Computed values

r2SCAN+rVV10 predicts that In2 K1 [#74] has a shear modulus of elasticity of 13 GPa and an E-modulus of 34 GPa.